Computed values

r²SCAN+rVV10 run on clean NiAl(110) surface, C atom (bonded to 3 H and N; one of 2 alike) of intact adsorbed HNMe2, surface concentration Γ = 1.08 nm⁻² finished: bond length C-H = 1.09 Å, bond length C-N = 1.48 Å, height above the adsorbate-free surface's top heavy atom = 3.0 Å
r²SCAN-D4//ωB97X-D3(BJ) run on dissociative electron capture by gaseous SbH2(SH) to give SbH(SH)⁻ and atomic hydrogen (remark: not checked against measurements) finished: thermochemical threshold energy at 0 K = 1.16 eV
r²SCAN on HSE06 geometries run on elemental silicon-I, H(i)-Pd(Si) pair, charge 0, spin 1/2, about C1 symmetry, nucleus: Si with 4 Si at 2.35 to 2.36 Å, 3.83 Å from the atom with the most spin (remark: the isotropic part lacks core polarization) finished: isotropic ²⁹Si hyperfine coupling a = -22.4 MHz, axial ²⁹Si hyperfine coupling b (A∥ = a + 2b) = -3.93 MHz
r2SCAN run on a-InGaZnO (In:Ga:Zn = 2:2:1), In atom (neighbours O at 2.01, 2.07, 2.12, 2.19 and 2.32 Å; nearest metal In at 3.19 Å), defect-free quenched configuration #7 (remark: not checked against measurements; a learned potential made the glass) finished: initial-state In 1s binding-energy shift (relative to its element's mean in the defect-free film) = 0.20 eV
LAK on r²SCAN geometries run on non-crystalline In-Zn oxide of metal composition In:Zn = 1:2, Zn atom (bonded to 4 O at 1.95 to 1.99 Å), defect-free quenched configuration #1 (remark: such values missed their lab check; a learned potential made the glass) finished: quadrupole coupling C_Q of ⁶⁷Zn = 6.9 MHz
ωB97M-V//ωB97X-D3(BJ) run on the gas-phase dissociation Ni(O2CH)2⁻ → Ni(O2CH)⁻ + O2CH (remark: not checked against measurements; a ground state's spin is unsure) finished: dissociation energy at 0 K = 5.33 eV
HSE06 on r²SCAN geometries run on amorphous InGaZnO4 quenched at 3 K/ps, O atom (bonded to 1 In, 1 Ga and 2 Zn at 1.82 to 2.32 Å), defect-free quenched configuration #5 (remark: such values missed their lab check; a learned potential made the glass) finished: quadrupole coupling C_Q of ¹⁷O = 4.13 MHz
B2GP-PLYP-D3(BJ)//ωB97X-D3(BJ) run on gaseous NbOBr3, name: tribromooxoniobium (remark: not checked against measurements) finished: vertical ionization energy = 10.81 eV, adiabatic ionization energy = 10.66 eV, vertical electron affinity = 1.66 eV, adiabatic electron affinity = 2.20 eV, anion vertical detachment energy = 2.51 eV
optB88-vdW//rev-vdW-DF2 run on RuH2(ads) on Ru(0001) (remark: the same calculation in rev-vdW-DF2 missed its lab check) finished: formation energy (against Ru(s) and H2(g)) = 0.48 eV
RPBE run on Ni(111) under 1.5% of biaxial tension finished: work function = 4.8 eV
ωB97X-D3(BJ) run on gaseous Ti(SH)4, name: tetrakis(sulfanyl)titanium finished: zero-point energy = 0.997 eV
LDA on r²SCAN+rVV10 geometries run on unsupported (112) nanosheet comprising 4 cationic layers of t-Hf0.5Zr0.5O2 (P42/nmc), indexing cell: 3.6 × 3.6 × 5.2 Å, cation order: alternating Hf/Zr planes, adsorbates: none (remark: not checked against measurements; the film left that phase as it relaxed, and what it became depends on the search) finished: excess energy per surface area (mean of both faces, relative to the crystal) = 1.551 J/m², energy relative to the bulk monoclinic (P21/c) phase = 972.0 meV per cation, magnitude of the difference between its faces' vacuum levels = 0.00 eV